DFT results

- tetragonal Li₂InAlSe₄ (I-4, No. 82): PET-MAD-S 1.6 (machine-learned potential) (remark: without LO-TO splitting) top optical phonon 361 cm⁻¹
- monoclinic Sn₅S₂Te₃ (C2/m, No. 12), on the lattice of Ge5S2Te3: PBEsol (remark: without LO-TO splitting) top optical phonon 251 cm⁻¹
- A15 V₃Si (Pm-3n, No. 223), +0.8% uniaxial strain along [111]: PBEsol (remark: without LO-TO splitting) top optical phonon 359 cm⁻¹
- MgZn4S5 (I-4), on the lattice of MgZn4Se5: r2SCAN (remark: without LO-TO splitting) top optical phonon 282 cm⁻¹
- tetragonal ZrSi₃C₄ (P-4m2, No. 115): PET-MAD-S 1.6 (machine-learned potential) (remark: without LO-TO splitting) top optical phonon 855 cm⁻¹
- MoS3 (Imma): GFN1-xTB (tight binding) (remark: without LO-TO splitting) top optical phonon 419 cm⁻¹
- monoclinic LiHg₂TlTe₂Se₂ (C2, No. 5): PBEsol (remark: without LO-TO splitting) top optical phonon 369 cm⁻¹
- cubic BaSiF₆ (Fm-3m, No. 225), +3% biaxial strain in the (001) plane: PBEsol (remark: without LO-TO splitting) top optical phonon 684 cm⁻¹